DFT results

According to r²SCAN+U+rVV10, TiCl3 (P3_1, No. 144) has an elastic constant (C11) of 48.5 GPa, an elastic constant (C12) of 14.6 GPa, an elastic constant (C13) of 5.6 GPa, an elastic constant (C33) of 25.6 GPa, an elastic constant (C44) of 5.5 GPa and an elastic constant (C14) of -0.1 GPa.